MnAl2TeO8 (Cmmm) by r²SCAN+U → maximum spin moment within an atomic sphere 2.59 μ_B
CeO (Fm-3m) by r²SCAN+U → maximum spin moment within an atomic sphere 0.93 μ_B
V2MoAl (P4/mmm) by DFT (r2SCAN) → maximum spin moment within an atomic sphere 1.16 μ_B, ΔE (lowest non-altermagnetic order minus lowest altermagnetic order) -32 meV per magnetic atom
MnBrCl (C2/m) by r²SCAN+U+rVV10 → maximum spin moment within an atomic sphere 4.50 μ_B
MnFeN2 (R3m) by DFT (r2SCAN) → maximum spin moment within an atomic sphere 3.03 μ_B
Rb2NaAgF6 (Fm-3m) by DFT (r2SCAN) → maximum spin moment within an atomic sphere 0.96 μ_B
La5FeAg2 (Pbam) by DFT (r2SCAN) → maximum spin moment within an atomic sphere 1.05 μ_B, ΔE (lowest non-altermagnetic order minus lowest altermagnetic order) -9.9 meV per magnetic atom
NpIrSn (Amm2) by DFT (r2SCAN) → maximum spin moment within an atomic sphere 3.61 μ_B
TaFe6P4 (P-6m2) by DFT (r2SCAN) → maximum spin moment within an atomic sphere 2.06 μ_B
Rb3Ag2MgF9 (P-3m1) by DFT (r2SCAN) → maximum spin moment within an atomic sphere 0.46 μ_B
SrY7 (Fm-3m) by DFT (r2SCAN) → maximum spin moment within an atomic sphere 0.63 μ_B
HfCo6Ga6 (Immm) by DFT (r2SCAN) → maximum spin moment within an atomic sphere 1.69 μ_B, ΔE (lowest non-altermagnetic order minus lowest altermagnetic order) -101 meV per magnetic atom